First-principles data

crystal, case, theory, remark, result
β-Si3N4(0001) with NH2 and NH coverages of 6.0 and 6.0 nm⁻², "band of the C-H stretch of CH2 bonded to C and N (the lower in wavenumber of 2 such; 4 modes per cell) at the reacting site after the step N-H* + Hf(NEtMe)4 → N-Hf(NEtMe)3* + HNEtMe, slab model with a cell area of 1.5 nm²", PBEsol, "not checked against measurements; the product may have lower forms; rough, from few k-points", "infrared intensity (per cell, summed over both in-plane directions) 710 km/mol"
clean Si(111)-2×2 with adatoms, "band of the rock of SiH3 bonded to Si (4 modes per cell) at the reacting site after the step Si2H6(g) → SiH3* + SiH3* (at an adatom and the nearest rest atom (bare Si and bare Si)), slab model with a cell area of 1.5 nm²", PBEsol, not checked against measurements; the product may have lower forms, "infrared intensity (per cell, field normal to the surface) 0.1 km/mol"
a-SiO2 surface at a coverage of 4.1 OH/nm², "band of the O-H stretch of OH bonded to Si (2 modes per cell) at the reacting site before the step O-H* + Si(nPr)(OMe)3 → O-Si(nPr)(OMe)2* + MeOH, slab model with a cell area of 1.5 nm²", r2SCAN+rVV10, "not checked against measurements; one small patch, and a learned potential made the glass", "infrared intensity (per cell, field normal to the surface) 65 km/mol"
a-HfO2 surface at a coverage of 6.7 OH/nm², "band of the torsion of OH bonded to Hf (the lower in wavenumber of 2 such; one mode per cell), slab model with a cell area of 1.2 nm²", r2SCAN+rVV10, "not checked against measurements; one small patch, and a learned potential made the glass; less sure, as it couples to atoms that were held", "infrared intensity (per cell, field normal to the surface) 35 km/mol"
"hydroxylated wurtzite ZnO(10-10) surface with 3.0 terminal OH, 3.0 bridging OH and 3.0 adsorbed H2O per nm²", "band of the O-H stretch of hydrogen-bonded OH bonded to three Zn (4 modes per cell), slab model with a cell area of 1.3 nm²", PBEsol, "not checked against measurements; rough, from few k-points", "infrared intensity (per cell, summed over both in-plane directions) 5900 km/mol"
"hydroxylated α-Al2O3(0001), with 15.3 bridging OH per nm²", "band of the rock of CH3 bonded to Si (the 3rd highest in wavenumber of 3 such; one mode per cell) at the reacting site after the step O-H* + SiMe3Cl → O-SiMe3* + HCl, 1.4 nm² cell", HSE06-D3(BJ), not checked against measurements; the product may have lower forms, "infrared intensity (per cell, field normal to the surface) 0.0 km/mol"
hydroxylated bixbyite In2O3(111) surface with 3.4 bridging OH/nm², "band of the skeletal bend at OH bonded to three In (mixed with the skeletal bend at In bonded to six O; one mode per cell) at the reacting site after the step O-H* + HfCl4 → O-HfCl3* + HCl, slab model with a cell area of 1.8 nm²", r2SCAN+rVV10, "not checked against measurements; the product may have lower forms; less sure, as it couples to atoms that were held", "infrared intensity (per cell, field normal to the surface) 16 km/mol"